Simulation summary

## tetragonal BaAuO₂ (space group No. 123)
DFT-r2SCAN results
density ρ: 8.97 g/cm3

## orthorhombic MgZnSc₆Ti₈N₁₆ (space group No. 25)
DFT-r2SCAN results
net magnetic moment μ: 0.00 μB/atom

## (115) orthorhombic Fe₄RuSi₅ surface (space group No. 51), without spin polarization
DFT-PBEsol results
vacuum work function: 5.03 eV

## trigonal Al₂VS₄ (space group No. 164), temperature: 300
r2SCAN+rVV10 results
four-phonon contribution to the total scattering rate of heat-carrying phonons at 300 K (BTE, r2SCAN): 8.0 %
κ-weighted median phonon MFP (r2SCAN, BTE, 300 K): 72.6 nm

## AlB2-type HfB2 (space group P6/mmm)
DFT-r2SCAN results
G-modulus: 253 GPa
modulus of elasticity in tension: 572 GPa
experiment: shear modulus = 223 GPa (ceramic), Young's modulus = 500 GPa (298 K)

## rhombohedral Hf₂PbC (space group No. 166)
DFT-r2SCAN results
formation energy from the elements: -0.68 eV/atom

## Ge2Nb4O11S (space group Pc)
r2SCANh results
computed minimum direct energy gap: 1.80 eV
density ρ: 4.99 g/cm3

## orthorhombic K₂ThCl₆ (space group No. 63), without spin polarization
r2SCAN+rVV10 results
cell volume per atom: 27.4 Å^3/atom